Simulation summary

Ru₂Sb₃ [R3̄c, no. 167] was studied in DFT (PBEsol), where its V/N equals 21 Å³ per atom. ScSbS [P4/nmm, no. 129] was studied in HSE06 hybrid DFT, where its computed band gap equals 0.0 eV. Au₄Cu [I4/mmm, no. 139] was studied in EAM (force field), where its Hill shear modulus equals 31.95 GPa, its isotropic Young's modulus in the Voigt–Reuss–Hill (VRH) scheme equals 89.66 GPa, its Poisson's ratio (Hill) equals 0.403, its isotropic aggregate V_P equals 3.333 km s⁻¹, its transverse wave speed c_T in a polycrystalline solid equals 1.343 km s⁻¹ and its elastic Debye temperature θ_D equals 179.9 K. V₂RhCo [P4/mmm, no. 123] was studied in DFT (PBEsol), where its lowest q = 0 optical phonon frequency ν_opt (minus sign if imaginary) equals 117.5 cm⁻¹. Within DFT (PBEsol), TiNb₃CN₃ [R3m, no. 160] (-4.5% (101̄0) biaxial strain, out-of-plane dimension fixed) is found to have a computed band gap of 0.0 eV. RhCu₂Al₃ [P3̄m1, no. 164] was studied in PET-OMat-S (machine-learned potential), where its formation enthalpy equals -0.5 eV per atom. Within HSEsol+SOC, Cr₄Mg [I4/m, no. 87] is found to have a V/N of 12 Å³ per atom. Sc₆Zn₆SnSi₂ [C2/m, no. 12] was studied in vdW-DF-cx, where its computed band gap equals 0.0 eV. VGe₂ [P6₂22, no. 180] ((0001)-plane biaxial strain: +1%) was studied in r2SCAN meta-GGA, where its ΔE vs. the undeformed cell equals 2.476 meV/atom and its direction-averaged in-plane stress σ_ip (positive for tension) equals 3.038 GPa. Mg₂Cd₂HgTe₅ [Cm, no. 8] was studied in PET-MAD-S 1.6 (machine-learned potential), where its lowest q = 0 optical phonon frequency ν_opt (minus sign if imaginary) equals 21.46 cm⁻¹. Ca₂PtAu [Amm2, no. 38] (+1.2% [100] uniaxial strain) was studied in vdW-DF2, where its electronic density of states near the Fermi level (within about 0.2 eV) equals 0.387 states/eV per atom, its average Fermi velocity equals 6.397 10⁵ m/s, its ΔE vs. the undeformed cell equals 0.406 meV/atom and its longitudinal stress in uniaxial tension (+) or compression (−) equals 0.504 GPa. Within HSE06 hybrid DFT, Nb₄Ga₃ [P6/mmm, no. 191] is found to have a V/N of 16 Å³ per atom. Within PET-OMAD-S (machine-learned potential), Ti₂MoGe₂ [P4/mbm, no. 127] is found to have a formation enthalpy of -0.6 eV per atom. Within DFT (PBEsol), Rb2LiPF6 [Fm-3m] is found to have a bulk modulus K of 44 GPa. L10 AuCu [P4/mmm, no. 123] ((100)-plane biaxial strain: -1.5%) was studied in MACE-MPA-0 (machine-learned potential), where its ΔE vs. the undeformed cell equals 1.957 meV/atom and its direction-averaged in-plane stress σ_ip (positive for tension) equals -1.303 GPa. GeClF3 [Cmc21] (at 3 GPa) was studied in HSE06+D3, where its electron effective mass equals 0.59 m_e. TiBi [P6₃/mmc, no. 194] (input structure in space group P63/mmc) was studied in OFR2, where its electronic density of states near the Fermi level (within about 0.2 eV) equals 0.920 states/eV per atom and its energy relative to the CsCl-type phase equals -142.6 meV/atom. Within BEEF-vdW, Mg₂LuSbO₆ [R3, no. 146] is found to have a computed band gap of 3.2 eV. Within HSE06 hybrid DFT, Ta₆IrRh [Pm3̄, no. 200] (remark: without LO-TO splitting) is found to have a highest-frequency Γ mode without LO–TO splitting of 284 cm⁻¹. Within r2SCAN meta-GGA, BeCdHgSe3 [Cm] is found to have a transverse wave speed c_T in a polycrystalline solid of 1.868 km s⁻¹ and an elastic Debye temperature θ_D of 214.5 K. ordered ZnGa₀.₅Al₀.₅ [C2/m, no. 12] ((001)-plane biaxial strain: +2.4%) was studied in r2SCAN meta-GGA, where its V/N equals 16 Å³ per atom. Within RPA@r2SCAN, CaAgTe₂ [P4/mmm, no. 123] is found to have a formation enthalpy of -0.8 eV per atom. V2RhPt [Cmmm] was studied in r2SCAN meta-GGA, where its bulk modulus K equals 261 GPa. Within DFT (PBEsol), TaZr₂SiGe [Pmc2₁, no. 26] is found to have a formation enthalpy of -0.9 eV per atom.